ZnHfS3 (Pnma); r2SCAN; net magnetic moment 0.0 μB/atom
Ba2Pd2Pb (C2/c); r2SCAN; net magnetic moment 0.0 μB/atom
KRh2P2 (I4/mmm); PBE; net magnetic moment 0.0 μB/atom
Ag2PtO2 (P-3m1); r2SCAN (remark: the magnetic order is undecided); net magnetic moment 0.0 μB/atom
Lu5ScGa10O24 (I-4c2); r2SCAN; net magnetic moment 0.0 μB/atom
Li2EuSiS4 (I-42m); r2SCAN (remark: the magnetic order is undecided); net magnetic moment 0.9 μB/atom
SmTc2B2 (Fddd); r2SCAN (remark: 4f moments left out); net magnetic moment 0.2 μB/atom
Pd8P (Pnma); r2SCAN; net magnetic moment 0.0 μB/atom
SrSc2Se4 (Pnma); r2SCAN+rVV10; net magnetic moment 0.0 μB/atom
BaZnSiO4 (P63); r2SCAN; net magnetic moment 0.0 μB/atom
CaV2O6 (C2/m); r2SCAN; net magnetic moment 0.0 μB/atom
rock-salt SrO; r2SCAN; net magnetic moment 0.0 μB/atom
SmPt2B2C (I4mm); r2SCAN (remark: 4f moments left out); net magnetic moment 0.0 μB/atom
La3Mg (Pm-3m); PBE; net magnetic moment 0.0 μB/atom
Rb2SrHgF6 (P21/c); LDA; net magnetic moment 0.0 μB/atom
SrAl2S4 (I422); r2SCAN; net magnetic moment 0.0 μB/atom
LaPtCuPb2 (P4/nmm); r2SCAN; net magnetic moment 0.0 μB/atom
Mo3O2S6 (P321); r2SCAN+D4; net magnetic moment 0.0 μB/atom
BaCu4Se3 (R-3m); r2SCAN; net magnetic moment 0.0 μB/atom
ZrTi2Ge (P4/mmm); r2SCAN (remark: the magnetic order is undecided); net magnetic moment 0.0 μB/atom
RbMgH3 (Pm-3m); r2SCAN; net magnetic moment 0.0 μB/atom
Hf12Ti9Mo4Sn15 (P63/mcm); LDA; net magnetic moment 0.0 μB/atom
Zr2RePd (Fm-3m); r2SCAN+rVV10; net magnetic moment 0.0 μB/atom
Li2MoO4 (Pnma); r2SCAN; net magnetic moment 0.0 μB/atom